Computed values

CoFe, (110) film, about 12 Å thick, with Pt for the outermost Fe; GGA-PBE; E$_{vac}$ − E$_{F}$ 5.4 eV